reaction NH3* + F* → NH2* + HF* on Rh(111) precovered with 6.0 N per nm², periodic surface cell of 1.01 square nanometres by RPBE//rev-vdW-DF2 (remark: the layer has a lower arrangement that the search missed) => transition-state destabilisation relative to the clean surface, both energies referenced to the gas (positive = less stable) 0.27 eV
gas-phase ion-pair formation e⁻ + GaMe2(OAc) → GaMe2⁺ + OAc⁻ + e⁻ by r2SCAN-D4//ωB97X-D3(BJ) (remark: not checked against measurements) => 0 K thermochemical limit for the reaction 7.81 eV
dissociative step AlH → Al + H with all species adsorbed on Al/Rh-terminated RhAl(110) by rev-vdW-DF2 (remark: this method puts whole depositions too far uphill) => surface reaction energy ΔE, each adsorbate in its own cell -0.04 eV
a-Ta<sub>2</sub>O<sub>5</sub> with a surface OH coverage of 4.7 per nm², reaction O-H* + Ru(C6H6)(chd) → O-Ru(C6H6)(chd·H)* (Ru(C6H6)(chd) = (benzene)(1,3-cyclohexadiene)ruthenium), 1.27 nm² periodic slab model by ωB97M-V//r2SCAN+rVV10 (remark: r2SCAN+rVV10 missed its lab check on barriers; a lower path may exist; one patch of a glass that a learned potential made; the slab has a lower form) => E<sub>a</sub> from the adsorbed state 0.75 eV, transition-state energy relative to the separated reactants -0.62 eV
bare Cu(111), reaction HfCl4 → HfCl3* + Cl* at a full inhibitor layer of hexafluoroacetylacetone (enol) (bound by Hhfac → C5HO2F6* + ½ H2; 2.7 per nm²), less one molecule per cell,, 1.48 nm² cell, gas at 10 Pa by transition-state theory on optB88-vdW//r2SCAN+rVV10 (remark: not checked against measurements; the inhibitors move aside, over an unknown barrier; with estimated vibrations) => Arrhenius activation energy E<sub>a</sub> with the adsorbed state as initial state, T = 250 °C 0.30 eV, log10 of the rate constant from the adsorbed state in s⁻¹ at 250 °C 10.2, log10(k<sub>rev</sub>/s⁻¹) at 250 °C 11.3, base-10 logarithm of the per-site forward rate in s⁻¹ at 250 °C, assuming no reverse reaction 4.1
Si<sub>3</sub>N<sub>4</sub>(10-10) (β phase, NH<sub>2</sub>: 4.5 nm⁻², NH: 4.5 nm⁻²), N atom (in C6H18HfN3; bonded to 2 C and Hf; one of 3 alike) of the adsorbed product of the step N-H* + Hf(NMe2)4 → N-Hf(NMe2)3* + HNMe2, adsorbate coverage of 0.76 per nm² by HSE06 ΔSCF on r2SCAN+rVV10 geometries (remark: not checked against measurements; the product may have lower forms) => N 1s core-electron binding energy shift (ΔCEBE) relative to N coordinated by 2 C and one Hf in the free TDMAH molecule -1.46 eV
a-InGaZnO (In:Ga:Zn = 2:1:3), O atom (bonded to 1 In, 1 Ga and 2 Zn; to 1 In, 1 Ga and 1 Zn without the defect; 3.40 Å from the defect) at an O vacancy (charge 0; the missing O was bonded to 2 In, 1 Ga and 1 Zn; nearest metals Ga at 1.7 Å, In at 2.1 Å, In at 2.4 Å, Zn at 2.7 Å and Zn at 2.9 Å) by r2SCAN (remark: not checked against measurements; a learned potential made the glass; it may ionize in a larger cell; with the core hole its sign may differ) => initial-state ΔBE(O 1s) vs. the O mean in the defect-free film -0.18 eV, initial-state O 1s core-level binding energy shift relative to the same atom in the defect-free structure -0.08 eV
wz-AlN with a cation-site B concentration of 16.7%, Al<sub>40</sub>B<sub>8</sub>N<sub>48</sub> SQS (one configuration), (0001) film strained biaxially by -2%, homogeneous +P to -P or reverse switching through the layered hexagonal structure by r2SCAN => P<sub>s</sub> = ΔP/2 along the c axis 151.0 μC/cm2
bare α-Al2O3(0001), O atom (bonded to H and C; donating an H bond to O) of intact adsorbed CF3COOH, coverage 0.73 per nm² by r2SCAN ΔSCF on r2SCAN+rVV10 geometries (remark: not checked against measurements; at best metastable, as a reacted form is lower; a bond of the surface opens) => O 1s core-level shift (CLS) from the O with H and C as bonded neighbors in an isolated CF<sub>3</sub>COOH molecule -4.03 eV, initial-state part of the O 1s shift (relative to O bonded to H and C in gaseous CF3COOH) -2.63 eV, final-state (screening) part of the O 1s shift (relative to O bonded to H and C in gaseous CF3COOH) -1.40 eV
hafnium-doped wurtzite ZnO (4.17% of the cation sites) with 4.17% compensating cation vacancies, zero stress, one Zn<sub>44</sub>Hf<sub>2</sub>O<sub>48</sub> special quasirandom structure (SQS) by r2SCAN (remark: not checked against measurements) => k_t² 5.9 %
the aqueous conversion of [Fe(C7H3NO4)(H2O)3]⁺ (distorted octahedral, sextet, ligand bound by 2 carboxyl O and 1 ring N) to [Fe(C7H3NO4)(H2O)4]⁺ (pentagonal bipyramidal, sextet, ligand bound by 2 carboxyl O and 1 ring N), balanced by liquid water; ligand, in any protonation state: dipicolinate by ωB97M-V/SMD//B3LYP-D4 with no outer waters (remark: not checked against measurements) => standard Gibbs energy change (ΔG°, 25 °C) 9.9 kJ mol⁻¹
alpha-quartz SiO<sub>2</sub>, point defect v<sub>Si</sub>, most favourable atomic arrangement for each defect charge by DD-r2SCAN (remark: depends on the cell's size; not checked against measurements) => relaxation volume ΔV<sub>rel</sub> of the 0 charge state -11.7 Å3, dE_f/dε for biaxial strain in the (001) plane, tension positive, q = 0 -67 meV/%, strain sensitivity of the defect formation energy under [100] uniaxial tensile stress, signed minimum over orientations (q = 0) -85 meV/%, rate of change of the formation energy with uniaxial-stress tensile strain along [100], q = 0, highest value over orientations 65 meV/%
N adatom on free-standing monolayer 2H-MoTe<sub>2</sub> by HSE06 => equilibrium charge state at midgap 0.00 e, upper end of the range of stable charges 1 e, most negative thermodynamically stable charge -1 e
the gas-phase reaction Mo(CO)5 + Si(OH)2(OSiH3)2 → MoH(OSi(OH)(OSiH3)2)(CO)5, second reactant: a molecular model of a geminal silanol; surface modeled: silica by ωB97M-V//ωB97X-D3(BJ) (remark: not checked against measurements) => activation enthalpy ΔH‡ at 298 K for the singlet pathway from isolated reactants 61.3 kJ mol⁻¹
W (110), bare, reaction [C3H8N]* + HfCp(NMe2)3 → NMe2* + [C3H8N]Hf(C5H5)(NMe2)2* (HfCp(NMe2)3 = (cyclopentadienyl)tris(dimethylamido)hafnium) at a full inhibitor layer of trimethylamine (bound by NMe3 → C3H8N* + ½ H2; 3.4 per nm²), less one molecule per cell,, A = 1.48 nm², P = 10 Pa by transition-state theory on rev-vdW-DF2//r2SCAN+rVV10 (remark: not checked against measurements; a product has no bond to the surface, and might desorb; with estimated vibrations) => log₁₀ of the net reaction rate per surface site (s⁻¹) at 150 °C, side reactions ignored -29.7, log₁₀ of the net reaction rate per surface site (s⁻¹) at 250 °C, side reactions ignored -25.4, log₁₀ of the net reaction rate per surface site (s⁻¹) at 350 °C, side reactions ignored -22.4
amorphous phase of HfO<sub>2</sub>, one N2 molecule, guest in the most stable position of one cell, its centre 1.96 Å from the nearest atom of the empty glass, nearest guest–host pair N–O at 2.23 Å by r2SCAN on r2SCAN+rVV10 geometries (remark: not checked against measurements; a learned potential made the glass; for the intact gas, which may also react with the glass) => dissolution energy (referenced to the free gas, negative if favorable) 2.04 eV